First-principles data

With transition-state theory on rev-vdW-DF2//r2SCAN+rVV10 (no better than guessing on published processes), we obtain for the initial uptake of tetrakis(dimethylamido)hafnium after the inhibitor acetylacetone (enol) (100 Pa; a full layer wherever it stays) on adsorbate-free W(110) paired with AlN(0001) bearing one NH2 or NH3 on each surface Al atom in a 3:1 ratio (p_precursor = 10 Pa) (remark: this method missed its lab check on sticking probabilities; first steps on ideal surfaces, not a film's selectivity; this approach missed its lab check on selectivity; uptake on W(110) may be too high) a decadic logarithm of the uptake rate ratio r(W(110))/r(AlN) at 150 °C of -12.3, a decadic logarithm of the uptake rate ratio r(W(110))/r(AlN) at 250 °C of -10.4 and a decadic logarithm of the uptake rate ratio r(W(110))/r(AlN) at 350 °C of -9.1.